Computed values

Calculations on gaseous TeI2 (name: tellurium diiodide) with ωB97M-V without VV10//ωB97X-D3(BJ) (remark: not checked against measurements) yield a mean static electronic polarizability of 16.8 Å³. Calculations on perovskite CaTiO3 with 1 La for Ca and 1 N for O in 8 formula units (lowest arrangement found, stress-free, space group P1, pseudocubic axes a ≤ b ≤ c, single domain at 0 K and fixed strain) with DFT (LDA) (remark: the same calculation in r2SCAN+rVV10 missed its lab check; functionals disagree on how polar it is; the cell is polar, so this may be a frozen ferroelectric's response; r2SCAN+rVV10 overestimates undoped CaTiO3's permittivity) yield a permittivity between fields of ±1 MV/cm (along c) of 130, a polarization induced by 1 MV/cm (along c, in the stiffer sense) of 10.96 μC/cm², an energy density stored at 1 MV/cm (along c, in the stiffer sense) of 4.67 J/cm³, a polarization induced by 1 MV/cm (along c, in the softer sense) of 11.84 μC/cm² and an energy density stored at 1 MV/cm (along c, in the softer sense) of 4.73 J/cm³. Calculations on an O atom (bonded to 4 Zn; 3.27 Å from the defect) at an O vacancy (charge +2; the missing O was bonded to 2 In and 2 Zn; nearest metals Zn at 2.2 Å, In at 2.4 Å, In at 2.4 Å, Ga at 3.0 Å and Zn at 3.5 Å) in amorphous InGaZnO4 with LAK on r2SCAN geometries (remark: such values missed their lab check; a learned potential made the glass; includes a lasting rearrangement of the glass) yield a quadrupole coupling C_Q of ¹⁷O of 2.61 MHz. With r2SCAN molecular dynamics, we obtain for one impact of a neutral 35 eV Ar atom on Si(100)-(2×1), with one Cl on each dimer atom (incident along the normal, on a line that passes 1.91 Å from Si 1.2 Å below the top and 0.14 Å from Si 2.5 Å below the top, slab at 0 K, depths below the host's highest atom, negative above it) (remark: one trajectory, not a mean) a kinetic energy of the projectile (at 31.4 fs) of 33.62 eV, a kinetic energy of the projectile (at 36.5 fs) of 31.22 eV, a kinetic energy of the projectile (at 48.7 fs) of 8.00 eV, a kinetic energy of the projectile (at 89.1 fs) of 0.25 eV, a kinetic energy of the projectile (at 254.7 fs) of 0.10 eV and a kinetic energy of the projectile (at 380.7 fs) of 0.24 eV. Calculations on the gas-phase dissociative ionization e⁻ + SiHFCl → SiHCl⁺ + F + 2 e⁻ with ωB97M-V//ωB97X-D3(BJ) (remark: not checked against measurements) yield a thermochemical threshold energy at 0 K of 14.11 eV. Calculations on tricarbonyl(cycloheptatriene)molybdenum adsorbed on a full inhibitor layer of bis(dimethylamino)dimethylsilane (bound by SiMe2(NMe2)2 + H* → SiC4H12N* + C2H7N; 1.8 per nm²) on amorphous Al2O3 with 7.2 OH per nm² (1.11 nm² cell, gas at 10 Pa) with transition-state theory on optB88-vdW//r2SCAN+rVV10 (remark: not checked against measurements; one patch of a glass that a learned potential made; the slab has a lower form; with estimated vibrations) yield a log10 of the equilibrium fractional coverage by the intact molecule, ignoring reactions (250 °C) of -6.6. Calculations on one impact of a neutral 5 eV F atom on bare monoclinic HfO2(-111) slab (incident along the normal, on a line that passes 0.80 Å from O 1.2 Å below the top and 1.59 Å from Hf 1.2 Å below the top, slab at 0 K, at the moment of the greatest force on the projectile) with r2SCAN molecular dynamics (remark: the total energy wasn't well conserved; one trajectory, not a mean) yield a kinetic energy of the projectile of 0.59 eV. Calculations on the aqueous cleavage of the In-As bond of InCl2(H2O)-AsH2 (a cluster model of InAs) by acid hydrolysis with H3O⁺ (3 further explicit waters, etchant at 1 mol/L, hydrolysis) with r2SCAN-D4/SMD//B3LYP-D4 (remark: this method missed its lab check; the vibrations don't confirm a saddle; includes the metal's uptake of water; the metal may hold too few waters) yield a Gibbs energy of the second transition state relative to the separated reactants (In-As breaks, 25 °C) of 41.2 kJ/mol. With ωB97M-V/SMD//B3LYP-D4 with no outer waters, we obtain for the reaction of [Ce(H2O)8]³⁺ with C2H3O2⁻ in water to give [Ce(C2H3O2)(H2O)7]²⁺ and H2O (ligand, in any protonation state: acetate) (remark: this method missed its lab check; the method's mean absolute error on like measurements is 8.1 log units) a log10 of the binding constant at 25 °C of 7.8 and a standard Gibbs energy of reaction at 25 °C of -44.5 kJ/mol. Calculations on oxygen interstitial defect in amorphous In-Ga-Zn oxide of metal composition In:Ga:Zn = 5:1:3 (charge -1, with O bonded to Ga at 1.94 Å, In at 2.24 Å, In at 2.53 Å) with DFT-r2SCAN (remark: a learned potential made the glass) yield a Bader charge of that O of -0.95 e. Calculations on gaseous Fe(CO)2(NO)2⁻ (doublet, anion of: dicarbonyldinitrosyliron) with ωB97X-D3(BJ) yield a zero-point energy of 0.797 eV. With RPBE//rev-vdW-DF2, we obtain for the reaction cyclo[C(CH2)CHCHCHCH]* + O* → cyclo[C(CH)CHCHCHCH]* + OH* on Rh(111) (remark: not checked against measurements) a reaction energy (each species adsorbed separately) of 0.88 eV. With r2SCAN+rVV10, we obtain for the reaction C6H6N* + H2O → aniline + OH* at a full inhibitor layer of aniline (bound by aniline + OH* → C6H6N* + H2O; 2.3 per nm²) on hydroxylated ZrO2(-111) in the monoclinic phase, with 4.5 bridging OH/nm² (1.33 nm² cell) (remark: this method missed its lab check on layers' densities and losses) an activation barrier (from the adsorbed state) of 0.35 eV, a transition-state energy (relative to the separated reactants) of -0.65 eV, a reaction energy (from the separated reactants to the adsorbed products) of -1.17 eV, a reaction energy (from the separated reactants to the separated products) of 0.10 eV and a desorption energy of the gaseous product of 1.26 eV. Calculations on a vacancy on the Si sublattice in zinc-blende silicon carbide (net spin 1 μB at charge +1 and 0 μB at charge 0) with HISS + one-dimensional multiphonon theory with HSE06 coupling (remark: the same atoms are lower as another defect; may be a broken-symmetry spin state; the spin is unsure; such values missed their lab check badly, and real capture can be far faster) yield a direct multiphonon capture cross-section at 300 K (hole capture at charge 0) of 5.6e-15 cm². Calculations on the third transition state in the aqueous cleavage of the Si-O bond of Si(OH)2F-OSiH3 (a cluster model of SiO2) by HF with H3PO4 (3 further explicit waters, etchant at 1 mol/L, its parts already together, associative path; at this point: Si-O breaks) with B3LYP-D4/C-PCM yield a Si-O distance (bond to the leaving group) of 2.560 Å and a magnitude of the imaginary frequency of 49 cm-1. Calculations on the reaction Ta(NH2)F3* → Ta(NH2)F2* + F* on N-terminated ε-TaN(10-11) with rev-vdW-DF2 (remark: this method puts whole depositions too far uphill) yield a reaction energy (each species adsorbed separately) of -0.54 eV. Calculations on an isolated pair of neutral Kr and Hf atoms (lowest electronic state found, spin-unrestricted) with scalar-relativistic r2SCAN yield an expectation value of S² (2.4 Å apart) of 2.22, an expectation value of S² (2.6 Å apart) of 2.10, an expectation value of S² (2.8 Å apart) of 2.11, an expectation value of S² (3 Å apart) of 2.11, an expectation value of S² (3.25 Å apart) of 2.12 and an expectation value of S² (3.5 Å apart) of 2.12. Calculations on the Σ27 (115)[1-10] symmetric tilt grain boundary in fcc Cu with DFT-PBEsol (remark: the same calculation in r2SCAN missed its lab check; may depend on the cell's size) yield a grain boundary energy of 0.784 J/m². With B2GP-PLYP-D3(BJ)//ωB97X-D3(BJ), we obtain for the gas-phase EI fragmentation pathway CoCl(CO) + e⁻ → [CoCl]⁺ + CO + 2e⁻ (remark: not checked against measurements) a thermochemical threshold energy at 0 K of 10.92 eV. Calculations on HBr adsorbed on bare GaN(10-10) (coverage 1.01 per nm², intact) with r2SCAN+rVV10 (remark: at best metastable, as a reacted form is lower in r2SCAN+rVV10) yield a shortest bond from adsorbate Br to surface Ga of 2.71 Å and a largest change in Br-H bond length on adsorption of 0.019 Å. Calculations on substitutional Pt on the Ru site at the (111) intrinsic stacking fault in ruthenium metal (Ru) (Fm-3m, cubic) (relative to its site in the bulk) with PBEsol on rescaled r2SCAN geometries (VASP) (remark: not checked against measurements) yield a site energy (1.1 Å from the fault's middle, in hexagonal stacking) of 0.429 eV, a site energy (3.2 Å from the fault's middle, in cubic stacking) of 0.108 eV and a site energy (5.4 Å from the fault's middle, in cubic stacking) of -0.027 eV. Calculations on the product complex of the gas-phase protolysis CoCp2 + HCl → CoCpCl + CpH (doublet) with ωB97X-D3(BJ) yield a Co-C distance (bond that the reaction breaks) of 2.12 Å, a Co-C Mayer bond order (bond that the reaction breaks) of 1.04, a H-Cl distance (bond that the reaction breaks) of 4.90 Å, a H-Cl Mayer bond order (bond that the reaction breaks) of 0.00, a Co-Cl distance (bond that the reaction forms) of 2.18 Å and a Co-Cl Mayer bond order (bond that the reaction forms) of 0.91. With PBE0-D3(BJ), we obtain for gaseous SnCl3(SH) a Sn-Cl distance (centre to ligand) of 2.303 Å, a Sn-S distance (centre to ligand) of 2.366 Å, an intrinsic atomic orbital charge on the central Sn of 1.21 e and a Bader charge on the central Sn of 1.95 e. Calculations on the gas-phase reaction TiCl3(acac) → TiCl2(acac) + Cl (acac: acetylacetonato) with a collision-limit estimate on ωB97M(2)//PBE0-D3(BJ) (remark: not checked against measurements) yield a log10 of an upper bound on the high-pressure rate constant in s⁻¹ (200 °C) of -16.7, a log10 of an upper bound on the high-pressure rate constant in s⁻¹ (300 °C) of -10.8 and a log10 of an upper bound on the high-pressure rate constant in s⁻¹ (400 °C) of -6.7.